rev-vdW-DF2 predicts that N adatom on freestanding monolayer 1T-ZrSe2 (remark: the same atoms are lower as another defect; not checked against measurements) has a binding energy of the free neutral atom to the sheet (positive if bound) of 2.39 eV.
r²SCAN+rVV10 predicts that Cl adsorbed on free-standing single-layer 2H-WTe2 (remark: not checked against measurements) has a binding energy of the free neutral atom to the sheet (positive if bound) of 1.40 eV.
hybrid DFT (HSE06) gives a single nickel adatom on a free-standing 2H-WS2 monolayer compressed biaxially by 2% (remark: not checked against measurements) a binding energy of the free neutral atom to the sheet (positive if bound) of 1.58 eV.
rev-vdW-DF2 gives an adatom of Si on free-standing monolayer WSi2N4 (remark: not checked against measurements) a binding energy of the free neutral atom to the sheet (positive if bound) of 0.80 eV.
r²SCAN+rVV10 predicts that a single Cl atom adsorbed on the Se side of free-standing 2H Janus MoSSe monolayer (remark: not checked against measurements) has a binding energy of the free neutral atom to the sheet (positive if bound) of 0.98 eV.
r²SCAN+rVV10 predicts that an adatom of vanadium on free-standing monolayer 2H-MoS2 (remark: not checked against measurements) has a binding energy of the free neutral atom to the sheet (positive if bound) of 2.45 eV.